SevenNet-l3i5 (machine-learned potential) run on TiPtO4 (space group I41md) (remark: without LO-TO splitting) finished: maximum zone-center phonon frequency (no LO-TO splitting) = 757 cm^-1
WC run on rock-salt ZnSe, +3% biaxial strain in the (001) plane, other dimensions held finished: average DOS within approximately ±0.2 eV of the Fermi level = 0.393 states/eV per atom, mean carrier speed at the Fermi energy = 4.498 10⁵ m/s